Relaxed structures from a DFT study of N on As's site next to O on As's site in GaAs (F-43m)

They can include metastable forms, forms that only their symmetry keeps from distorting, and reference structures, such as a clean host or a free molecule. Many lattices were held, and may come from another functional. Learned potentials proposed many of the starting structures, and made any amorphous part.

A supercell with the defect (30 As, 32 Ga, 1 N and 1 O atoms, charge +1), relaxed in r2SCAN:
64
Lattice="0 0 -11.3358 11.3362 0 0 0 -11.3362 0" pbc="T T T"
Ga 2.826 -8.498 -11.316
Ga 8.498 -2.826 -11.316
Ga 2.309 -2.309 -11.298
As 1.396 -9.954 -9.967
As 4.252 -7 -10.015
As 7 -4.252 -10.015
As 1.384 -4.171 -9.981
As 4.17 -1.384 -9.981
As 9.954 -1.397 -9.967
As 7.071 -9.93 -9.948
As 9.929 -7.072 -9.949
Ga 5.664 -8.474 -8.554
Ga 8.475 -5.663 -8.553
Ga 2.797 -11.3 -8.473
Ga 8.499 -11.323 -8.52
Ga 11.323 -8.498 -8.52
Ga 2.865 -5.609 -8.539
Ga 5.609 -2.865 -8.539
Ga 11.302 -2.796 -8.473
As 4.263 -9.92 -7.067
As 9.918 -9.918 -7.089
As 1.44 -7.06 -7.095
As 7.097 -7.097 -7.119
As 9.921 -4.263 -7.067
As 4.236 -4.237 -7.054
As 7.061 -1.44 -7.095
As 1.408 -1.407 -7.048
Ga 8.505 -8.505 -5.677
Ga 5.693 -5.694 -5.699
Ga 11.316 -11.316 -5.638
Ga 2.836 -8.515 -5.631
Ga 0.069 -5.63 -5.593
Ga 2.82 -2.82 -5.611
Ga 8.515 -2.837 -5.63
Ga 5.631 -0.068 -5.594
As 7.089 -9.957 -4.26
As 9.957 -7.089 -4.26
As 1.431 -9.978 -4.181
As 4.29 -7.081 -4.243
As 7.08 -4.29 -4.242
As 9.979 -1.432 -4.18
As 1.52 -4.181 -4.055
As 4.181 -1.519 -4.056
Ga 5.652 -8.566 -2.858
Ga 8.565 -5.652 -2.858
Ga 0.059 -8.463 -2.835
Ga 8.463 -0.06 -2.835
Ga 3.13 -5.556 -2.7
Ga 5.556 -3.128 -2.7
Ga 0.194 -2.616 -2.6
Ga 2.615 -0.193 -2.601
O 4.578 -4.576 -1.691
As 9.946 -9.946 -1.456
As 7.109 -7.109 -1.478
As 4.169 -9.966 -1.416
As 1.518 -7.002 -1.406
As 9.965 -4.17 -1.416
As 7.002 -1.518 -1.406
N 1.341 -1.341 -1.382
Ga 5.587 -5.586 -0.275
Ga 0.107 -0.107 -0.187
Ga 5.645 -11.33 -0.037
Ga 8.521 -8.522 -0.006
Ga 11.33 -5.645 -0.037

A supercell with the defect (30 As, 32 Ga, 1 N and 1 O atoms, charge +1), relaxed in HSE06:
64
Lattice="0 0 -11.3358 11.3362 0 0 0 -11.3362 0" pbc="T T T"
Ga 2.828 -8.501 -11.317
Ga 8.501 -2.828 -11.317
Ga 2.299 -2.3 -11.29
As 1.395 -9.957 -9.97
As 4.257 -7 -10.018
As 7 -4.256 -10.019
As 1.383 -4.17 -9.979
As 4.169 -1.383 -9.979
As 9.957 -1.395 -9.97
As 7.071 -9.931 -9.947
As 9.931 -7.071 -9.947
Ga 5.664 -8.475 -8.553
Ga 8.475 -5.663 -8.553
Ga 2.797 -11.3 -8.471
Ga 8.501 -11.326 -8.519
Ga 11.326 -8.5 -8.519
Ga 2.868 -5.613 -8.543
Ga 5.613 -2.867 -8.543
Ga 11.3 -2.797 -8.471
As 4.261 -9.917 -7.066
As 9.919 -9.919 -7.089
As 1.44 -7.058 -7.096
As 7.098 -7.098 -7.119
As 9.918 -4.261 -7.065
As 4.237 -4.238 -7.058
As 7.058 -1.44 -7.096
As 1.407 -1.407 -7.048
Ga 8.506 -8.506 -5.675
Ga 5.693 -5.693 -5.701
Ga 11.317 -11.317 -5.636
Ga 2.835 -8.513 -5.628
Ga 0.069 -5.626 -5.594
Ga 2.823 -2.822 -5.614
Ga 8.513 -2.834 -5.627
Ga 5.626 -0.068 -5.594
As 7.087 -9.958 -4.262
As 9.957 -7.087 -4.262
As 1.431 -9.979 -4.178
As 4.29 -7.079 -4.243
As 7.079 -4.29 -4.243
As 9.979 -1.432 -4.177
As 1.521 -4.18 -4.053
As 4.18 -1.52 -4.054
Ga 5.653 -8.566 -2.858
Ga 8.566 -5.652 -2.858
Ga 0.059 -8.46 -2.835
Ga 8.46 -0.058 -2.835
Ga 3.133 -5.555 -2.699
Ga 5.554 -3.132 -2.699
Ga 0.199 -2.611 -2.596
Ga 2.61 -0.198 -2.596
O 4.579 -4.579 -1.693
As 9.943 -9.943 -1.459
As 7.109 -7.109 -1.478
As 4.168 -9.968 -1.418
As 1.521 -7.001 -1.409
As 9.968 -4.169 -1.418
As 7.001 -1.521 -1.409
N 1.341 -1.341 -1.377
Ga 5.586 -5.586 -0.282
Ga 0.105 -0.104 -0.196
Ga 5.645 -11.332 -0.039
Ga 8.521 -8.521 -0.003
Ga 11.332 -5.646 -0.038

A supercell with the defect (30 As, 32 Ga, 1 N and 1 O atoms, charge +1), relaxed in PBEsol:
64
Lattice="0 0 -11.3358 11.3362 0 0 0 -11.3362 0" pbc="T T T"
Ga 2.83 -8.503 -11.313
Ga 8.503 -2.829 -11.314
Ga 2.297 -2.298 -11.294
As 1.393 -9.957 -9.97
As 4.255 -6.999 -10.017
As 6.999 -4.254 -10.018
As 1.379 -4.17 -9.979
As 4.168 -1.379 -9.979
As 9.959 -1.395 -9.97
As 7.071 -9.933 -9.95
As 9.931 -7.072 -9.95
Ga 5.665 -8.476 -8.555
Ga 8.476 -5.664 -8.555
Ga 2.794 -11.299 -8.47
Ga 8.501 -11.325 -8.521
Ga 11.325 -8.5 -8.52
Ga 2.867 -5.609 -8.541
Ga 5.609 -2.866 -8.541
Ga 11.301 -2.794 -8.47
As 4.265 -9.919 -7.066
As 9.918 -9.918 -7.089
As 1.44 -7.059 -7.097
As 7.1 -7.1 -7.121
As 9.919 -4.265 -7.066
As 4.237 -4.237 -7.053
As 7.059 -1.44 -7.097
As 1.407 -1.407 -7.045
Ga 8.506 -8.505 -5.675
Ga 5.696 -5.695 -5.704
Ga 11.315 -11.315 -5.635
Ga 2.837 -8.514 -5.629
Ga 0.072 -5.628 -5.591
Ga 2.821 -2.821 -5.609
Ga 8.514 -2.836 -5.629
Ga 5.628 -0.072 -5.591
As 7.088 -9.958 -4.261
As 9.957 -7.087 -4.261
As 1.433 -9.977 -4.179
As 4.29 -7.079 -4.244
As 7.078 -4.29 -4.244
As 9.978 -1.434 -4.179
As 1.519 -4.181 -4.051
As 4.181 -1.518 -4.051
Ga 5.651 -8.566 -2.859
Ga 8.566 -5.65 -2.858
Ga 0.062 -8.458 -2.835
Ga 8.459 -0.062 -2.834
Ga 3.135 -5.552 -2.696
Ga 5.552 -3.134 -2.696
Ga 0.198 -2.607 -2.596
Ga 2.607 -0.198 -2.596
O 4.574 -4.573 -1.686
As 9.943 -9.942 -1.462
As 7.11 -7.11 -1.48
As 4.167 -9.968 -1.419
As 1.525 -7.002 -1.406
As 9.968 -4.167 -1.418
As 7.002 -1.525 -1.406
N 1.336 -1.336 -1.386
Ga 5.586 -5.585 -0.282
Ga 0.109 -0.108 -0.197
Ga 5.646 -11.333 -0.041
Ga 8.522 -8.523 -0.005
Ga 11.332 -5.647 -0.041

A supercell with the defect (30 As, 32 Ga, 1 N and 1 O atoms, charge +1), relaxed in RPBE:
64
Lattice="0 0 -11.3358 11.3362 0 0 0 -11.3362 0" pbc="T T T"
Ga 2.828 -8.503 -11.311
Ga 8.503 -2.828 -11.312
Ga 2.338 -2.338 -11.32
As 1.394 -9.963 -9.969
As 4.257 -7.002 -10.011
As 7.001 -4.256 -10.012
As 1.391 -4.184 -9.988
As 4.184 -1.391 -9.987
As 9.963 -1.395 -9.969
As 7.073 -9.932 -9.947
As 9.932 -7.073 -9.947
Ga 5.663 -8.477 -8.553
Ga 8.477 -5.662 -8.553
Ga 2.804 -11.308 -8.479
Ga 8.503 -11.329 -8.52
Ga 11.329 -8.502 -8.52
Ga 2.867 -5.612 -8.539
Ga 5.612 -2.866 -8.539
Ga 11.309 -2.804 -8.479
As 4.265 -9.92 -7.066
As 9.919 -9.919 -7.089
As 1.44 -7.059 -7.096
As 7.099 -7.099 -7.119
As 9.92 -4.265 -7.066
As 4.236 -4.236 -7.051
As 1.41 -1.41 -7.051
As 7.059 -1.44 -7.096
Ga 8.505 -8.505 -5.674
Ga 5.693 -5.693 -5.7
Ga 11.317 -11.317 -5.639
Ga 2.835 -8.509 -5.629
Ga 0.073 -5.624 -5.592
Ga 2.82 -2.82 -5.612
Ga 8.51 -2.835 -5.628
Ga 5.625 -0.072 -5.592
As 7.087 -9.956 -4.262
As 9.956 -7.086 -4.262
As 1.437 -9.978 -4.182
As 4.283 -7.07 -4.237
As 7.069 -4.283 -4.236
As 9.979 -1.438 -4.181
As 1.51 -4.183 -4.056
As 4.182 -1.51 -4.057
Ga 5.65 -8.562 -2.857
Ga 8.562 -5.649 -2.857
Ga 0.06 -8.461 -2.836
Ga 8.462 -0.06 -2.836
Ga 3.111 -5.546 -2.69
Ga 5.544 -3.11 -2.69
Ga 0.194 -2.615 -2.604
Ga 2.615 -0.193 -2.605
O 4.524 -4.524 -1.64
As 9.944 -9.944 -1.46
As 7.104 -7.104 -1.475
As 4.168 -9.965 -1.422
As 1.519 -7.008 -1.409
As 9.965 -4.168 -1.422
As 7.007 -1.519 -1.409
N 1.35 -1.349 -1.394
Ga 5.577 -5.577 -0.264
Ga 0.114 -0.113 -0.197
Ga 5.652 -11.328 -0.045
Ga 8.521 -8.521 -0.005
Ga 11.328 -5.652 -0.045
